First-principles data

compound & symmetry & functional & result & observed \\
\hline
MgS & R3m & r2SCAN shifted to the HSE06 gap & long-wavelength refractive index 1.97; ε_∞ 3.87; refractive index at 589 nm 2.02; long-wavelength Δn 0.009; optical birefringence at 589 nm 0.011; V-number 25 & MgS (B1, Fm-3m): refractive index 2.271 (at 589 nm); MgS (rock-salt, Fm-3m): electronic permittivity 5.11 \\
Li4RaP2 & R-3m & r2SCAN shifted to the HSE06 gap & long-wavelength refractive index 2.69; ε_∞ 7.24; refractive index at 589 nm 3.33; long-wavelength Δn 0.233; optical birefringence at 589 nm 0.548; absorption threshold for vertical transitions at α = 1 μm⁻¹ 1.95 eV & - \\
Zr₂FePdSb₂ & I4̄2d, No. 122 & r2SCAN shifted to the HSE06 gap & long-wavelength refractive index 4.13; ε_∞ 17.1; refractive index at 589 nm 6.25; long-wavelength Δn 0.007; optical birefringence at 589 nm 0.072; absorption threshold for vertical transitions at α = 1 μm⁻¹ 1.83 eV & - \\
K₃Cu₂MgCl₉ & P3̄m1, No. 164 & r2SCAN shifted to the HSE06 gap & long-wavelength refractive index 2.77; ε_∞ 7.68; refractive index at 589 nm 0.72; long-wavelength Δn 0.604; optical birefringence at 589 nm 1.202; absorption threshold for vertical transitions at α = 1 μm⁻¹ 1.07 eV & - \\
C-type RhP₃O₉ & - & r2SCAN shifted to the HSE06 gap & long-wavelength refractive index 1.75; ε_∞ 3.07; refractive index at 589 nm 1.78; long-wavelength Δn 0.051; optical birefringence at 589 nm 0.061; V-number 37 & - \\
Sr2Pd3O8 & R-3m & r2SCAN shifted to the HSE06 gap & long-wavelength refractive index 2.36; ε_∞ 5.57; refractive index at 589 nm 2.51; long-wavelength Δn 0.272; optical birefringence at 589 nm 0.314; absorption threshold for vertical transitions at α = 1 μm⁻¹ 2.72 eV & - \\
FeV₂O₆ & P2₁/c, No. 14 & r2SCAN+U shifted to the HSE06 gap & long-wavelength refractive index 2.64; ε_∞ 6.98; refractive index at 589 nm 2.98; long-wavelength Δn 0.276; optical birefringence at 589 nm 0.486; absorption threshold for vertical transitions at α = 1 μm⁻¹ 2.30 eV & - \\
Ba₂Cu₂GaF₁₂ & P1̄, No. 2 & r2SCAN shifted to the HSE06 gap & long-wavelength refractive index 2.02; ε_∞ 4.07; refractive index at 589 nm 1.60; long-wavelength Δn 0.899; optical birefringence at 589 nm 0.349; absorption threshold for vertical transitions at α = 1 μm⁻¹ 0.88 eV & - \\
AgCuF3 & C2/m & r2SCAN shifted to the HSE06 gap & long-wavelength refractive index 1.77; ε_∞ 3.14; refractive index at 589 nm 1.83; long-wavelength Δn 0.172; optical birefringence at 589 nm 0.229; V-number 14 & - \\
Rb₂KYCl₆ & P2₁/c, No. 14 & r2SCAN+rVV10 shifted to the HSE06 gap & long-wavelength refractive index 1.61; ε_∞ 2.59; refractive index at 589 nm 1.63; long-wavelength Δn 0.004; optical birefringence at 589 nm 0.004; V-number 46 & - \\
RbCrP₂O₅S₂ & C2, No. 5 & r2SCAN shifted to the HSE06 gap & long-wavelength refractive index 1.75; ε_∞ 3.05; refractive index at 589 nm 1.78; long-wavelength Δn 0.090; optical birefringence at 589 nm 0.113; V-number 28 & - \\
W2MoSe2S4 & P3m1 & r2SCAN+rVV10 shifted to the HSE06 gap & long-wavelength refractive index 3.36; ε_∞ 11.3; refractive index at 589 nm 4.29; long-wavelength Δn 0.748; optical birefringence at 589 nm 1.735; absorption threshold for vertical transitions at α = 1 μm⁻¹ 2.07 eV & - \\
Zr₂PdPtSn₂ & Pm, No. 6 & r2SCAN shifted to the HSE06 gap & long-wavelength refractive index 4.07; ε_∞ 16.5; refractive index at 589 nm 5.85; long-wavelength Δn 0.002; optical birefringence at 589 nm 0.154; absorption threshold for vertical transitions at α = 1 μm⁻¹ 1.63 eV & - \\
CsRb₃I₄ & Pm3̄m, No. 221 & r2SCAN shifted to the HSE06 gap + SOC & long-wavelength refractive index 1.70; ε_∞ 2.88; refractive index at 589 nm 1.73; V-number 26; absorption threshold for vertical transitions at α = 1 μm⁻¹ 4.60 eV; theoretical onset energy in excess of the band gap E_g 0.04 eV & - \\
Sr8Bi4H2O & I4/mmm & r2SCAN+rVV10 shifted to the HSE06 gap & long-wavelength refractive index 2.87; ε_∞ 8.23; refractive index at 589 nm 3.52; long-wavelength Δn 0.058; optical birefringence at 589 nm 0.033; absorption threshold for vertical transitions at α = 1 μm⁻¹ 1.63 eV & - \\
RbBiS₂ & R3̄m, No. 166 & r2SCAN+rVV10 shifted to the HSE06 gap & long-wavelength refractive index 2.70; ε_∞ 7.31; refractive index at 589 nm 3.00; long-wavelength Δn 0.243; optical birefringence at 589 nm 0.359; absorption threshold for vertical transitions at α = 1 μm⁻¹ 2.70 eV & - \\
Na2CaMgF6 & P21/c & r2SCAN shifted to the HSE06 gap & long-wavelength refractive index 1.38; ε_∞ 1.90; refractive index at 589 nm 1.38; long-wavelength Δn 0.003; optical birefringence at 589 nm 0.003; V-number 110 & - \\
Ac3FeGa2O9 & P-3m1 & r2SCAN+U shifted to the HSE06 gap & long-wavelength refractive index 2.09; ε_∞ 4.38; refractive index at 589 nm 2.14; long-wavelength Δn 0.005; optical birefringence at 589 nm 0.006; V-number 35 & - \\
DyHoTm₂N₄ & P2/m, No. 10 & r2SCAN shifted to the HSE06 gap & long-wavelength refractive index 3.01; ε_∞ 9.05; refractive index at 589 nm 2.97; long-wavelength Δn 0.003; optical birefringence at 589 nm 0.006; absorption threshold for vertical transitions at α = 1 μm⁻¹ 1.31 eV & - \\
Sr2PtCl8 & C2/m & r2SCAN+rVV10 shifted to the HSE06 gap & long-wavelength refractive index 1.86; ε_∞ 3.46; refractive index at 589 nm 1.93; long-wavelength Δn 0.047; optical birefringence at 589 nm 0.059; V-number 16 & - \\
Ca₂ZnSb₂ & Cmc2₁, No. 36 & r2SCAN+rVV10 shifted to the HSE06 gap & long-wavelength refractive index 3.32; ε_∞ 11.0; refractive index at 589 nm 4.08; long-wavelength Δn 0.096; optical birefringence at 589 nm 0.268; absorption threshold for vertical transitions at α = 1 μm⁻¹ 1.06 eV & - \\
Rb₃InV₂O₈ & P3̄m1, No. 164 & r2SCAN shifted to the HSE06 gap & long-wavelength refractive index 1.84; ε_∞ 3.38; refractive index at 589 nm 1.88; long-wavelength Δn 0.049; optical birefringence at 589 nm 0.052; V-number 31 & - \\
C₃₀H₃₆S₄ & P1̄, No. 2 & r2SCAN+rVV10 shifted to the HSE06 gap & long-wavelength refractive index 1.97; ε_∞ 3.86; refractive index at 589 nm 2.52; long-wavelength Δn 0.648; optical birefringence at 589 nm 1.821; absorption threshold for vertical transitions at α = 1 μm⁻¹ 2.22 eV & - \\
CsCaHCl2 & P4/mmm & r2SCAN+rVV10 shifted to the HSE06 gap & long-wavelength refractive index 1.68; ε_∞ 2.82; refractive index at 589 nm 1.71; long-wavelength Δn 0.021; optical birefringence at 589 nm 0.024; V-number 38 & - \\
HTeO3 & Pna21 & r2SCAN+rVV10 shifted to the HSE06 gap & long-wavelength refractive index 1.97; ε_∞ 3.87; refractive index at 589 nm 2.02; long-wavelength Δn 0.098; optical birefringence at 589 nm 0.111; V-number 26 & - \\
Na₆SeO₆ & R3̄, No. 148 & r2SCAN shifted to the HSE06 gap & long-wavelength refractive index 1.69; ε_∞ 2.86; refractive index at 589 nm 1.73; long-wavelength Δn 0.055; optical birefringence at 589 nm 0.063; V-number 22 & - \\
C10H14 & P21/c & r2SCAN+rVV10 shifted to the HSE06 gap & long-wavelength refractive index 1.69; ε_∞ 2.87; refractive index at 589 nm 1.73; long-wavelength Δn 0.216; optical birefringence at 589 nm 0.243; V-number 29 & - \\
Cs₄Rb₃KH₈ & R3̄m, No. 166 & r2SCAN+rVV10 shifted to the HSE06 gap & long-wavelength refractive index 1.67; ε_∞ 2.78; refractive index at 589 nm 1.72; long-wavelength Δn 0.002; optical birefringence at 589 nm 0.002; V-number 15 & - \\
Na2LiGaP2 & Ibam & r2SCAN shifted to the HSE06 gap & long-wavelength refractive index 2.65; ε_∞ 7.02; refractive index at 589 nm 2.95; long-wavelength Δn 0.182; optical birefringence at 589 nm 0.251; absorption threshold for vertical transitions at α = 1 μm⁻¹ 2.63 eV & - \\
alluaudite-type NaCu₄(AsO₄)₃ & - & r2SCAN shifted to the HSE06 gap & long-wavelength refractive index 1.86; ε_∞ 3.47; refractive index at 589 nm 1.91; long-wavelength Δn 0.193; optical birefringence at 589 nm 0.227; V-number 24 & NaCu4(AsO4)3 (phase not stated): refractive index 1.76 (at 589 nm, least principal value) \\
K₂Cd₃Br₈ & C2/m, No. 12 & r2SCAN+rVV10 shifted to the HSE06 gap & long-wavelength refractive index 1.81; ε_∞ 3.29; refractive index at 589 nm 1.86; long-wavelength Δn 0.016; optical birefringence at 589 nm 0.019; V-number 27 & - \\
C20H16N4O16Yb2 & P-1 & r2SCAN+rVV10 shifted to the HSE06 gap & long-wavelength refractive index 1.70; ε_∞ 2.88; refractive index at 589 nm 1.73; long-wavelength Δn 0.311; optical birefringence at 589 nm 0.343; V-number 29 & - \\